Formula, Symmetry, Case, Functional, Remark, Result
Sm(HCO2)3, R3m, -, DFT-HSE06, 4f levels left out, calculated Eg^dir 5.95 eV
TaIr4Sb, I4/mmm, (001) surface, DFT-r2SCAN, -, work function Φ 4.23 eV
Mg9Sb2AsN3, Cmmm, -, r2SCAN+rVV10, -, compression modulus 90 GPa
Ba3Sc2Cu6In2O5, Pmm2, -, DFT-PBEsol, -, compression modulus 78 GPa
lead zinc fluoride (PbZnF6), R-3, (01-12) surface plane, "HSE06, as a correction to r2SCAN+rVV10", -, HSE06-calculated ionization energy (IE) 11.54 eV; EA (HSE06) 7.41 eV
bismuth copper chloride (BiCuCl4), P21/c, -, DFT-HSE06, -, calculated Eg^dir 3.19 eV; calculated E_gap with SO coupling 2.26 eV
L12 ThRh3, -, -, DFT-r2SCAN, -, D_calc 13.00 g/cm^3; energy above the lowest-energy combination of other phases -46 meV per atom; energy of cohesion 6.30 eV/atom; DOS at EF 0.77 per eV per atom
RbLi2Mn2SiAs, P4/nmm, -, DFT-r2SCAN, -, compression modulus 27 GPa